First-principles data

With PBEsol, we obtain for BaLu₂ZnSe₅ (I4/mcm) a C13 of 38.58 GPa, a C33 of 123.5 GPa, a C44 of 26.23 GPa, a polycrystalline Poisson's ratio ν (Hill average) of 0.299, an aggregate compressional wave velocity VP of 3.694 km/s and an isotropic aggregate VS of 1.976 km/s.